First-principles data

1. Hf2Ba4C2O7 (P4/mmm, #123): r2SCAN net magnetic moment μ 0.00 μB per atom
2. cubic Sn2K2O3: r2SCAN net magnetic moment μ 0.00 μB per atom
3. NbSbO5 (Cc, #9): r2SCAN net magnetic moment μ 0.00 μB per atom
4. Ta15Hf6Na6N28 (P-3, #147): r2SCAN net magnetic moment μ 0.00 μB per atom
5. Al3InSb4 (I-42m, #121): HSE06+D3 net magnetic moment μ 0.00 μB per atom
6. Mo8SnZn23N32 (Cm, #8): r2SCANh net magnetic moment μ 0.00 μB per atom
7. In2Cu2Ba3O5Se2 (I4/mmm, #139): r2SCAN net magnetic moment μ 0.00 μB per atom
8. Fe5O6 (P1): r2SCAN+U+rVV10 net magnetic moment μ 0.00 μB per atom
9. Ga3NiCo (P3m1, #156): r2SCAN net magnetic moment μ 0.00 μB per atom
10. Mg2SnSe4 (P2/m): r2SCAN+rVV10 net magnetic moment μ 0.00 μB per atom
11. CaBa2As2 (P21/c, #14): r2SCAN+rVV10 net magnetic moment μ 0.00 μB per atom
12. Sn3O2F2 (C2/c, #15): r2SCAN+rVV10 net magnetic moment μ 0.00 μB per atom
13. Pr3AsO6 (P21, #4): r2SCAN (remark: 4f moments left out) net magnetic moment μ 0.00 μB per atom
14. Ta2ZrHfLa2O12 (Pc, #7): r2SCAN net magnetic moment μ 0.00 μB per atom
15. RePbO4 (Cmcm, #63): r2SCAN net magnetic moment μ 0.00 μB per atom
16. VCoO4 (Cc, #9): r2SCAN+U net magnetic moment μ 0.00 μB per atom